Computed values

| Crystal | Symmetry | Method | Remark | Result |
|---|---|---|---|---|
| tetragonal Rb₂MgGeS₄ | I-42m, tetragonal | HSE06 | - | calculated bandgap 4.17 eV |
| TiRh6Ga | P4/mmm | PBEsol | - | mean atomic volume 13.7 Å³ per atom |
| trigonal In₂Al₄N₃Sb₃ | P3m1, trigonal | PET-OMat-S (machine-learned potential) | without LO-TO splitting | highest-frequency Γ mode without LO–TO splitting 788 cm^-1 |
| PbHgSe2 | P4/mmm | PET-OMat-S (machine-learned potential) | - | bulk modulus K 47 GPa |